crystal & symmetry & case & method & result \\
\hline
hexagonal ZnCuAs & P6_3mc & - & DFT-LDA & electronic DOS in a window of about ±0.2 eV centered on the Fermi energy 0.097 states/eV per atom \\
orthorhombic Ru2W3Ta & Cmmm & - & HSE & electronic DOS in a window of about ±0.2 eV centered on the Fermi energy 0.703 states/eV per atom \\
TaRu3Al2 & Cmmm & - & r²SCAN & electronic DOS in a window of about ±0.2 eV centered on the Fermi energy 0.304 states/eV per atom; intraband plasma frequency ωp (isotropic average) 4.364 eV; direction-averaged resistivity scaling figure of merit (ρ0λ) 16.44 10⁻¹⁶ Ω m² \\
orthorhombic Al3Ru4Si & Pmmm & - & LAK & electronic DOS in a window of about ±0.2 eV centered on the Fermi energy 0.647 states/eV per atom \\
orthorhombic FeV2 & Fddd & - & vdW-DF-cx & electronic DOS in a window of about ±0.2 eV centered on the Fermi energy 0.901 states/eV per atom \\
tetragonal NbHfC2 & P4/mmm & - & r²SCAN & electronic DOS in a window of about ±0.2 eV centered on the Fermi energy 0.275 states/eV per atom; average vF 7.659 10⁵ m/s \\
tetragonal Al2Ru3Mo & P4/mmm & - & SG4 & electronic DOS in a window of about ±0.2 eV centered on the Fermi energy 0.654 states/eV per atom; Voigt–Reuss–Hill shear modulus 111.6 GPa; isotropic Young's modulus in the Voigt–Reuss–Hill (VRH) scheme 290.7 GPa; single-crystal elastic constant C11 346.7 GPa; single-crystal elastic constant C12 170.2 GPa; single-crystal elastic constant C13 204.3 GPa \\
tetragonal AlPdCaSi2 & I-4m2 & +2.4% biaxial strain in the (100) plane & HSE & electronic DOS in a window of about ±0.2 eV centered on the Fermi energy 0.175 states/eV per atom; strain energy 13.53 meV atom⁻¹; direction-averaged in-plane stress σip (positive for tension) 4.782 GPa \\